Within LDA, CsRbHgF6 in P3m1 (remark: doubtful: it includes the strain energy of another functional's geometry) is found to have a formation energy of -1.97 eV/atom.
ordered Cd0.5Hg0.5Se0.25Te0.75 in P3m1, No. 156 was studied in WC (remark: doubtful: it includes the strain energy of another functional's geometry), where its formation energy equals -0.26 eV/atom.